tetragonal NaHo4Co10P10 (I4/m) by GGA-PBE → volume 14 Å³/atom
NbPt$_3$SSe$_7$ (P3m1, trigonal) by rev-vdW-DF2 → volume 21 Å³/atom
ZnSiN2 (P3m1), +0.75% biaxial strain in the (0001) plane by vdW-DF-cx → volume 11 Å³/atom
Ni2GeSi (P21/m) by MACE-MPA-0 (machine-learned potential) → volume 13 Å³/atom